With DFT-HSE06, we obtain for zircon-type hafnium silicate a computed widest gap near the Fermi level of 7.229 eV and a computed gap between filled and empty levels of 7.229 eV. Experiment gives HfSiO4 (amorphous) a band gap of 6.0 eV.